DFT results

YAlSc₄In₂N₈ (C2/m) by HSE (remark: doubtful: it includes the strain energy of another functional's geometry) => enthalpy of mixing ΔH_mix from the P2/m end members YSc₂InN₄ and AlSc₂InN₄ 30.11 meV/atom